Simulation summary

H₃PO₄-assisted aqueous hydrolysis of the Si-Si bond of SiH₂-Si on a cage edge, in a ten-atom silicon cluster model capped with H mimicking a (100) face, adduct-free direct pathway, 1 M etchant, 3 added explicit waters by ωB97M-V/SMD//B3LYP-D4 (remark: this method missed its lab check) -> reactant complex (RC) electronic energy relative to infinitely separated reactants -26.8 kJ mol⁻¹, electronic energy of the first transition state relative to the separated reactants (Si-O forms, Si-Si breaks and 2 H transfers) 73.9 kJ/mol, Eel(INT, bond broken, new group on the center) − Eel(separated reactants) 64.1 kJ mol⁻¹, ΔE_elec of transition state TS2 (2-fold H transfer) vs. separated reactants 80.2 kJ mol⁻¹, electronic energy of the post-reaction complex with respect to the separated reactants -69.7 kJ mol⁻¹
aqueous cleavage of the Si-N bond of Si(OSi(OH)3)(OH)2-NHSiH3 (a cluster model of nitride with silica on it) by H2F3⁻, 3 extra explicit H2O, [etchant] = 1 M, associative pathway by ωB97M-V/SMD//B3LYP-D4 (remark: this method missed its lab check) -> reactant complex (RC) electronic energy relative to infinitely separated reactants -72.1 kJ mol⁻¹, electronic energy change from the separated reactants to the first transition state (forming the Si-F bond) -59.5 kJ mol⁻¹, ΔE_elec of the intermediate (adduct) vs. separated reactants -118.9 kJ mol⁻¹, electronic energy of the second saddle point (Si-N breaking) relative to the separated-reactant asymptote -99.0 kJ mol⁻¹, electronic energy of the post-reaction complex with respect to the separated reactants -145.6 kJ mol⁻¹
aqueous-phase scission of the molybdenum–oxygen bond in MoO₂(OH)-OMoO₂OH (a molecular model for MoO₃) by the HF₂⁻ ion, no extra explicit waters, [etchant] = 1 mol/L, route where the incoming group first coordinates the metal by ωB97M-V/SMD//B3LYP-D4 (remark: this method missed its lab check; includes the metal's uptake of water; the metal may hold too few waters; with so few waters the separated reactants lie too high, so the etchant seems too reactive; forms with a further bridge, which can be much lower, were left out) -> reactant complex (RC) electronic energy relative to infinitely separated reactants -65.6 kJ mol⁻¹, electronic energy change from the separated reactants to the first transition state (forming the Mo-F bond) -57.1 kJ mol⁻¹, ΔEel of the intermediate vs. separated reactants (scissile bond intact, new non-aqua ligand on the metal) -85.1 kJ mol⁻¹, electronic energy of the second transition state relative to the separated reactants (Mo-F forms, Mo-O breaks and H transfer) -62.5 kJ/mol, electronic energy of the post-reaction complex with respect to the separated reactants -91.8 kJ mol⁻¹
aqueous cleavage of the Si-O bond of Si(OH)2-O in the ring Si(OH)2O(SiH2O)2 (a cluster model of strained SiO2) by HO2⁻ (keeping its O-O bond), 3 extra explicit H2O, [etchant] = 1 M, associative pathway by ωB97M-V/SMD//B3LYP-D4 (remark: this method missed its lab check) -> reactant complex (RC) electronic energy relative to infinitely separated reactants -85.6 kJ mol⁻¹, electronic energy change from the separated reactants to the first transition state (forming the Si-O bond) -45.8 kJ mol⁻¹, ΔE_elec of the intermediate (adduct) vs. separated reactants -74.4 kJ mol⁻¹, electronic energy of the second saddle point (Si-O breaking) relative to the separated-reactant asymptote -36.3 kJ mol⁻¹, electronic energy of the post-reaction complex with respect to the separated reactants -77.2 kJ mol⁻¹
HF-induced Si–O scission of Si(OH)₃-OSi(NH₂)₃ (SiON cluster model) in water, 3 extra explicit H2O, [etchant] = 1 M, associative pathway by ωB97M-V/SMD//B3LYP-D4 (remark: this method missed its lab check) -> reactant complex (RC) electronic energy relative to infinitely separated reactants -80.6 kJ mol⁻¹, electronic energy change from the separated reactants to the first transition state (forming the Si-F bond) -47.7 kJ mol⁻¹, ΔE_elec of the intermediate (adduct) vs. separated reactants -81.9 kJ mol⁻¹, electronic energy of the second saddle point (Si-O breaking) relative to the separated-reactant asymptote -44.5 kJ mol⁻¹, electronic energy of the post-reaction complex with respect to the separated reactants -59.8 kJ mol⁻¹
wet etching of the Si-N bond in SiF₂-NH of the ring cluster SiF₂NH(SiH₂NH) (silicon nitride model) by HF and H₃O⁺, explicit solvation by 3 extra waters, 1 molar etchant in preassociated form, associative channel by ωB97M-V/SMD//B3LYP-D4 (remark: this method missed its lab check) -> reactant complex (RC) electronic energy relative to infinitely separated reactants -34.8 kJ mol⁻¹, electronic energy of the first saddle point (Si–F bond making with H transfer) relative to the separated-reactant asymptote -33.1 kJ mol⁻¹, ΔE_elec of the first intermediate (adduct) vs. separated reactants -163.8 kJ mol⁻¹, electronic energy of the adduct intermediate IM2 with respect to the separated reactants -164.2 kJ mol⁻¹, electronic energy of the post-reaction complex with respect to the separated reactants -227.8 kJ mol⁻¹
aqueous cleavage of the Ti-N bond of Ti(OH)3-NHTi(OH)3 (a cluster model of the oxidised surface of a nitride of Ti) by acetic acid, 3 extra explicit H2O, [etchant] = 1 M, incoming ligand coordinates to the metal first by ωB97M-V/SMD//B3LYP-D4 (remark: this method missed its lab check; includes the metal's uptake of water; the metal may hold too few waters; forms with a further bridge, which can be much lower, were left out) -> reactant complex (RC) electronic energy relative to infinitely separated reactants -121.9 kJ mol⁻¹, electronic energy change from the separated reactants to the first transition state (forming the Ti-O bond) -101.8 kJ mol⁻¹, ΔEel of the intermediate vs. separated reactants (scissile bond intact, new non-aqua ligand on the metal) -131.5 kJ mol⁻¹, electronic energy of the post-reaction complex with respect to the separated reactants -170.9 kJ mol⁻¹
the aqueous cleavage of the Sn-O bond of Sn(OH)3-OSn(OH)3 (a cluster model of SnO2) by H3PO4, 6 further explicit waters, etchant at 1 mol/L, a path on which the metal first binds the new group by ωB97M-V/SMD//B3LYP-D4 (remark: this method missed its lab check; includes the metal's uptake of water; the metal may hold too few waters; forms with a further bridge, which can be much lower, were left out) -> reactant complex (RC) electronic energy relative to infinitely separated reactants -225.4 kJ mol⁻¹, electronic energy change from the separated reactants to the first transition state (forming the Sn-O bond) -173.7 kJ mol⁻¹, ΔEel of the intermediate vs. separated reactants (scissile bond intact, new non-aqua ligand on the metal) -237.1 kJ mol⁻¹, electronic energy of the second transition state relative to the separated reactants (Sn-O forms and Sn-O breaks) -160.8 kJ/mol, electronic energy of the post-reaction complex with respect to the separated reactants -196.8 kJ mol⁻¹
acid hydrolysis of the Si–Cl bond in Si(SiH₃)₃–Cl (a cluster model of halogen-etched silicon) by H₃O⁺ in aqueous solution, adduct-free direct pathway, 1 M etchant, 6 added explicit waters by ωB97M-V/SMD//B3LYP-D4 (remark: this method missed its lab check; probably too high, as the hydronium must stay beside the bond) -> reactant complex (RC) electronic energy relative to infinitely separated reactants -33.3 kJ mol⁻¹, transition-state electronic energy relative to separated reactants, Si-O bond making, Si-Cl scission and H transfer -9.0 kJ mol⁻¹, electronic energy of the post-reaction complex with respect to the separated reactants -40.1 kJ mol⁻¹
acid hydrolysis of the Si–N bond in the silicon nitride cluster model SiF₃-NHSiH₃ by H₃O⁺ in aqueous solution, 6 extra explicit H2O, [etchant] = 1 M, associative pathway by ωB97M-V/SMD//B3LYP-D4 (remark: this method missed its lab check) -> reactant complex (RC) electronic energy relative to infinitely separated reactants -22.5 kJ mol⁻¹, electronic energy change from the separated reactants to the first transition state (forming the Si-O bond) -28.2 kJ mol⁻¹, ΔE_elec of the first intermediate (adduct) vs. separated reactants -49.6 kJ mol⁻¹, electronic energy change from the isolated reactants to transition state 2 (hydrogen transfer) -43.2 kJ mol⁻¹, electronic energy of the adduct intermediate IM2 with respect to the separated reactants -52.7 kJ mol⁻¹, electronic energy of the third transition state (hydrogen transfer) with respect to the separated reactants -45.1 kJ mol⁻¹
the aqueous cleavage of the Al-O bond of Al(OH)2(H2O)-OSi(OH)3 (a cluster model of a silicate of Al) by two HF, 3 further explicit waters, etchant at 1 mol/L, its parts already together, a path on which the metal first binds the new group by ωB97M-V/SMD//B3LYP-D4 (remark: this method missed its lab check; includes the metal's uptake of water; the metal may hold too few waters; forms with a further bridge, which can be much lower, were left out) -> reactant complex (RC) electronic energy relative to infinitely separated reactants -124.9 kJ mol⁻¹, electronic energy of the first intermediate (bond intact, new non-water ligand on the metal) relative to the separated reactants -166.2 kJ mol⁻¹
oxidation of the Si-Si bond in the SiH₃-SiH₃ cluster (a model for silicon) by Br₂ in aqueous medium, single-step oxidation in 1 M etchant, 3 extra water molecules treated explicitly by ωB97M-V/SMD//B3LYP-D4 (remark: this method missed its lab check) -> reactant complex (RC) electronic energy relative to infinitely separated reactants -20.1 kJ mol⁻¹, electronic energy of the transition state relative to the separated reactants (Si-O forms, Si-Br forms, Si-Si breaks and Br-Br breaks) 46.4 kJ/mol, electronic energy of the post-reaction complex with respect to the separated reactants -347.4 kJ mol⁻¹
HF attack on an Al(NH₂)₂(NH₃)-NHAl(NH₂)₂(NH₃) cluster representing AlN with Al–N bond rupture in aqueous medium, 3 extra explicit H2O, [etchant] = 1 M, incoming ligand coordinates to the metal first by ωB97M-V/SMD//B3LYP-D4 (remark: this method missed its lab check; includes the metal's uptake of water; the metal may hold too few waters; forms with a further bridge, which can be much lower, were left out) -> reactant complex (RC) electronic energy relative to infinitely separated reactants -364.8 kJ mol⁻¹, electronic energy change from the separated reactants to the first transition state (forming the Al-F bond) -319.5 kJ mol⁻¹, ΔEel of the intermediate vs. separated reactants (scissile bond intact, new non-aqua ligand on the metal) -358.9 kJ mol⁻¹, electronic energy of the second saddle point (Al-N breaking) relative to the separated-reactant asymptote -314.0 kJ mol⁻¹, electronic energy of the post-reaction complex with respect to the separated reactants -370.6 kJ mol⁻¹
H₃PO₄ attack on an InF₂(H₂O)-OIn(OH)₂(H₂O) cluster representing In₂O₃ with In–O bond rupture in aqueous medium, 3 extra explicit H2O, [etchant] = 1 M, incoming ligand coordinates to the metal first by ωB97M-V/SMD//B3LYP-D4 (remark: this method missed its lab check; includes the metal's uptake of water; the metal may hold too few waters; forms with a further bridge, which can be much lower, were left out) -> reactant complex (RC) electronic energy relative to infinitely separated reactants -199.3 kJ mol⁻¹, electronic energy change from the separated reactants to the first transition state (forming the In-O bond) -176.1 kJ mol⁻¹, ΔEel of the intermediate vs. separated reactants (scissile bond intact, new non-aqua ligand on the metal) -215.1 kJ mol⁻¹, electronic energy of TS2 (In-O bond cleavage and H transfer) relative to the separated reactants -179.3 kJ mol⁻¹, electronic energy of the post-reaction complex with respect to the separated reactants -192.3 kJ mol⁻¹
splitting of Zn(OH)(H₂O)₂-OSn(OH)₃ at the Zn-O linkage by aqueous HF etchant (cluster model for IGZO, ITO and other In, Ga, Zn or Sn oxides), 3 extra explicit H2O, [etchant] = 1 M, incoming ligand coordinates to the metal first by ωB97M-V/SMD//B3LYP-D4 (remark: this method missed its lab check; includes the metal's uptake of water; the metal may hold too few waters; forms with a further bridge, which can be much lower, were left out) -> reactant complex (RC) electronic energy relative to infinitely separated reactants -180.5 kJ mol⁻¹, electronic energy of the second saddle point (Zn-O breaking) relative to the separated-reactant asymptote -159.4 kJ mol⁻¹
aqueous cleavage of the Si-N bond of Si(NHSiH₃)(NH₂)₂-NH₂ (a cluster model of silicon nitride) by the HO₂⁻ anion with its O-O bond intact, 3 extra explicit H2O, [etchant] = 1 M, associative pathway by ωB97M-V/SMD//B3LYP-D4 (remark: this method missed its lab check) -> reactant complex (RC) electronic energy relative to infinitely separated reactants -45.2 kJ mol⁻¹, electronic energy change from the separated reactants to the first transition state (forming the Si-O bond) -22.7 kJ mol⁻¹, ΔE_elec of the first intermediate (adduct) vs. separated reactants -41.6 kJ mol⁻¹, electronic energy change from the isolated reactants to transition state 2 (hydrogen transfer) -25.5 kJ mol⁻¹, electronic energy of the adduct intermediate IM2 with respect to the separated reactants -58.9 kJ mol⁻¹, TS3 electronic energy (Si-N bond breaks, vs. free reactants) -47.1 kJ mol⁻¹
water attack on cluster-modeled GeO₂ (Ge(OH)₃-OGe(OH)₃) with Ge-O bond rupture in aqueous solution, no further explicit waters, etchant at 1 mol/L, direct path with no adduct by ωB97M-V/SMD//B3LYP-D4 (remark: this method missed its lab check) -> reactant complex (RC) electronic energy relative to infinitely separated reactants -31.0 kJ mol⁻¹, electronic energy of the transition state relative to the separated reactants (Ge-O forms, Ge-O breaks and H transfer) 73.0 kJ/mol, electronic energy of the post-reaction complex with respect to the separated reactants -27.0 kJ mol⁻¹
SiON wet-etch step in which H₂F₃⁻ cleaves the Si-N bond of the model cluster Si(OSiH₃)₃-NHSiH₃ in water, 3 extra explicit H2O, [etchant] = 1 M, associative pathway by ωB97M-V/SMD//B3LYP-D4 (remark: this method missed its lab check) -> reactant complex (RC) electronic energy relative to infinitely separated reactants -42.1 kJ mol⁻¹, ΔE_elec of TS1 (Si–F formation, 2 H transfers) vs. separated reactants -27.7 kJ mol⁻¹, ΔE_elec of the first intermediate (adduct) vs. separated reactants -50.0 kJ mol⁻¹, electronic energy change from the isolated reactants to transition state 2 (hydrogen transfer) -34.7 kJ mol⁻¹, electronic energy of the adduct intermediate IM2 with respect to the separated reactants -85.1 kJ mol⁻¹, TS3 electronic energy (Si-N bond breaks, vs. free reactants) -57.2 kJ mol⁻¹
oxidation of the Si–H bond in SiH₂(OH)-H by H₂O₂ in aqueous solution, stepwise oxidative pathway, 1 M etchant, 3 added explicit waters by ωB97M-V/SMD//B3LYP-D4 (remark: this method missed its lab check) -> reactant complex (RC) electronic energy relative to infinitely separated reactants -27.4 kJ mol⁻¹, ΔE_elec of TS1 (Si–O formation, 2 H transfers) vs. separated reactants 28.1 kJ mol⁻¹, ΔE_elec of the intermediate (adduct) vs. separated reactants 26.7 kJ mol⁻¹, Eel(TS2) − Eel(separated reactants) for H-O bond formation, Si-H and O-O bond cleavage and H transfer 67.9 kJ mol⁻¹, electronic energy of the post-reaction complex with respect to the separated reactants -486.4 kJ mol⁻¹
Hf–O bond cleavage in Hf(OH)₃-OHf(OH)₃ (a cluster model of HfO₂) by H₂O₂ in aqueous solution with the reagent's O–O bond left intact, 3 extra explicit H2O, [etchant] = 1 M, incoming ligand coordinates to the metal first by ωB97M-V/SMD//B3LYP-D4 (remark: this method missed its lab check; includes the metal's uptake of water; the metal may hold too few waters; forms with a further bridge, which can be much lower, were left out) -> reactant complex (RC) electronic energy relative to infinitely separated reactants -159.7 kJ mol⁻¹, electronic energy change from the separated reactants to the first transition state (forming the Hf-O bond) -160.7 kJ mol⁻¹, electronic energy of the first intermediate (bond intact, new non-water ligand on the metal) relative to the separated reactants -166.1 kJ mol⁻¹, electronic energy change from the isolated reactants to transition state 2 (hydrogen transfer) -164.6 kJ mol⁻¹, ΔEel of INT2 vs. separated reactants (scissile bond intact, new non-aqua ligand on the metal) -192.0 kJ mol⁻¹, electronic energy of the third transition state (hydrogen transfer) with respect to the separated reactants -189.2 kJ mol⁻¹
H₂SO₄-induced Ti–N bond rupture in the oxidized titanium nitride surface model Ti(OH)₃-NHTi(OH)₃ under aqueous conditions, 1 M pre-complexed etchant, +3 explicit H2O, new metal-ligand bond forms first by ωB97M-V/SMD//B3LYP-D4 (remark: this method missed its lab check; includes the metal's uptake of water; the metal may hold too few waters; forms with a further bridge, which can be much lower, were left out) -> reactant complex (RC) electronic energy relative to infinitely separated reactants -177.1 kJ mol⁻¹, electronic energy change from the separated reactants to the first transition state (forming the Ti-O bond) -157.5 kJ mol⁻¹, TS3 electronic energy (Ti-N bond breaks, vs. free reactants) -133.7 kJ mol⁻¹
the aqueous cleavage of the Ga-N bond of Ga(OH)2(H2O)-NHGa(OH)2(H2O) (a cluster model of GaN) by HF with H3O⁺, 3 further explicit waters, etchant at 1 mol/L, its parts already together, a path on which the metal first binds the new group by ωB97M-V/SMD//B3LYP-D4 (remark: this method missed its lab check; includes the metal's uptake of water; the metal may hold too few waters; forms with a further bridge, which can be much lower, were left out) -> reactant complex (RC) electronic energy relative to infinitely separated reactants -147.0 kJ mol⁻¹, electronic energy change from the separated reactants to the first transition state (forming the Ga-F bond) -123.3 kJ mol⁻¹, electronic energy of the post-reaction complex with respect to the separated reactants -181.8 kJ mol⁻¹
breaking of the Si-N bond of Si(SiH₃)₃-NHSiH₃ by H₃PO₄ in water (silicon-rich nitride cluster model), adduct-free direct pathway, 1 M etchant, 3 added explicit waters by ωB97M-V/SMD//B3LYP-D4 (remark: this method missed its lab check) -> reactant complex (RC) electronic energy relative to infinitely separated reactants -38.0 kJ mol⁻¹, electronic energy of the post-reaction complex with respect to the separated reactants -94.8 kJ mol⁻¹
the aqueous cleavage of the Si-Si bond of SiH(NH2)2-SiH3 (a cluster model of silicon-rich nitride) by F⁻, 3 further explicit waters, etchant at 1 mol/L, associative path by ωB97M-V/SMD//B3LYP-D4 (remark: this method missed its lab check) -> reactant complex (RC) electronic energy relative to infinitely separated reactants -34.8 kJ mol⁻¹, electronic energy change from the separated reactants to the first transition state (forming the Si-F bond) -29.8 kJ mol⁻¹, ΔE_elec of the first intermediate (adduct) vs. separated reactants -46.9 kJ mol⁻¹, electronic energy of TS2 (Si–Si bond cleavage) relative to separated reactants -18.8 kJ mol⁻¹, electronic energy change from the isolated reactants to the second intermediate (bond cleaved, center bearing a new group) -27.0 kJ mol⁻¹, electronic energy of the third transition state (hydrogen transfer) with respect to the separated reactants 8.5 kJ mol⁻¹